Within DFT-PBEsol, a (11-20)-oriented CoAgCu2 surface (P-6m2) (6.5 Å film) is found to have a vacuum work function of 4.5 eV.

InAlS3 (R3c) was studied in DFT-PBEsol, where its heat of formation equals -0.8 eV per atom.

Na2TiWO6 (R3) was studied in GW (G₀W₀@PBEsol), where its computed band gap equals 3.7 eV.

Within PBE+D3(BJ), the neutral point defect Vac_S (next to 3 W) in WVS4 (P-6m2) (24-atom cell) is found to have a N(E) within ~0.4 eV of EF of 0.343 states/eV per atom, a near-EF spin polarization of -21.42 %, a total spin magnetic moment of the cell of 3.09 Bohr magnetons and a maximum local spin moment of 0.634 Bohr magnetons.